r2SCAN gives Yb2MgRuO6 in R-3 a distance to the next valence band of its spin of 0.48 eV. r²SCAN+rVV10 predicts that AgLiPo in No. 216 has a nearest neighbours (Ag–Po) of 2.92 Å and a nearest neighbours (Li–Po) of 2.92 Å. r2SCAN gives ZrMn11B in P1 an electrons per atom (filled shells, Zr 4d) of 3.2, a band centre from the Fermi level (filled shells, Zr 4d) of -1.99 eV, an electrons per atom (filled shells, Mn 3d) of 5.6, a band centre from the Fermi level (filled shells, Mn 3d) of -3.20 eV, an electrons per atom (filled shells, B 2p) of 3.0 and a band centre from the Fermi level (filled shells, B 2p) of -3.46 eV. r2SCAN gives In5Pd2Sc4 in No. 10 a reflectance (450 nm) of 47 %, a reflectance (550 nm) of 54 %, a reflectance (633 nm) of 58 % and a reflectance (650 nm) of 58 %. r²SCAN+rVV10 gives Cd2ZnSe3 in Imm2 a hole mass (along a) of 0.38 m_e, a hole mass (along c) of 0.77 m_e and a hole mass (along b) of 1.5 m_e. r2SCAN gives ordered Hf0.2Zr0.8 in No. 74 a nearest neighbours (Zr–Zr) of 2.84 Å and a nearest neighbours (Hf–Zr) of 3.08 Å. HSE06 predicts that FeZr2S4 in Cm has a computed least direct gap of 0.79 eV. r2SCAN predicts that Sr5Au4Sn in P4/mmm has a permittivity at 633 nm (ε1) of -5.4 and a permittivity at 633 nm (ε2) of 5.2. r2SCAN gives Au2Mg2Sr in No. 139 a unscreened plasma energy of free electrons of 5.56 eV, a least unscreened plasma energy over polarisations of 5.38 eV, a lowest plasmon of 8.27 eV, a plasmonic quality −ε1/ε2 at 633 nm of 0.87, a sunlight absorbed by an opaque piece of 25 % and a daylight through a 10 nm film of 33 %. r2SCAN predicts that Ga6ZrY in No. 123 has a shear modulus of 37.5 GPa, a Young's modulus of 98.4 GPa, a Poisson ratio of 0.31, a density of 6.88 g/cm³, a hydrostatic bulk modulus of 87.0 GPa and a universal anisotropy index of 0.05. r2SCAN gives Sc6CrTe2 in P-62m a states at Fermi level with spin-orbit coupling of 0.64 per eV per atom. r2SCAN predicts that ScRu2Ge in P4/mmm has an interband ε2 (0.5 eV) of 37, an interband ε2 (0.75 eV) of 9.6, an interband ε2 (1 eV) of 4.1, an interband ε2 (1.25 eV) of 5.9, an interband ε2 (1.5 eV) of 12 and an interband ε2 (2 eV) of 13. r2SCAN predicts that GdLi2IO6 in No. 148 has a field gradient Vzz (O) of 14.2 ×10²¹ V/m², a field gradient's asymmetry (O) of 0.07, a quadrupole coupling size (O) of 8.79 MHz and a highest NQR line (O) of 2.63 MHz. r2SCAN predicts that Y4GaCBi in No. 63 has a sunlight absorbed by an opaque piece of 54 %, a daylight through a 10 nm film of 36 %, a width of hyperbolic range of 0.00 eV and a mean interband ε2 from 800 to 2500 nm of 23. r²SCAN+U gives FeGe(BO3)2 in P-1 a Neel temperature of 2.7 K, a mean field temperature of 3.6 K, a Curie Weiss temperature of -1.8 K, a magnon bandwidth of 0.62 meV, a fastest magnon speed of 0.21 km/s and a slowest magnon speed of 0.13 km/s. r²SCAN+rVV10 predicts that CaY6Te8 in Fm-3m (remark: metallic, and in good metals electrons carry most of the heat) has a bulk over shear modulus of 1.74, a longitudinal sound speed of 4.22 km/s, a transverse sound speed of 2.41 km/s, a mean sound speed of 2.68 km/s, a Debye temperature of 254 K and a minimum lattice thermal conductivity of 0.51 W/(m K). r2SCAN predicts that Pt4Y3Ca in No. 6 has a colour CIELAB (L*) of 73, a colour CIELAB (a*) of 4, a colour CIELAB (b*) of -3 and a colour CIELAB (C*) of 5. r2SCAN gives pure-silica chabazite (SiO2) in R-3m a mean Bader charge (Si) of 3.37 e and a mean Bader charge (O) of -1.68 e. r2SCAN gives In4AuLa in No. 63 a field gradient Vzz (La) of 5.79 ×10²¹ V/m², a field gradient's asymmetry (La) of 0.19, a quadrupole coupling size (La) of 28.8 MHz and a highest NQR line (La) of 6.16 MHz. r²SCAN+U gives V3LiO6 in No. 1 a nearest neighbours (V–O) of 1.77 Å and a nearest neighbours (Li–O) of 1.99 Å. HSE06 predicts that glaserite-type Rb1.5Na0.5RuO4 has a computed least direct gap of 2.63 eV. r2SCAN gives SnZn3Au4La2 in No. 115 (remark: metallic, and in good metals electrons carry most of the heat) a bulk over shear modulus of 4.47, a longitudinal sound speed of 3.39 km/s, a transverse sound speed of 1.41 km/s, a mean sound speed of 1.59 km/s, a Debye temperature of 170 K and a minimum lattice thermal conductivity of 0.45 W/(m K). r2SCAN gives Pt3RuLa2As4 in No. 115 a field gradient Vzz (La) of -0.33 ×10²¹ V/m², a field gradient's asymmetry (La) of 0.50, a quadrupole coupling size (La) of 1.63 MHz, a highest NQR line (La) of 0.340 MHz, a field gradient Vzz (Ru) of -5.92 ×10²¹ V/m² and a field gradient's asymmetry (Ru) of 0.00. r²SCAN+U predicts that V4O7F5 in No. 1 has an electron density of states mass of 5.0 m_e, an effective density of conduction states at 300 K of 2.8e+20 per cm³, a distance to the next conduction band of its spin of 0.00 eV, a hole mass of 7.1 m_e, a hole density of states mass of 12 m_e and an effective density of valence states at 300 K of 1.1e+21 per cm³.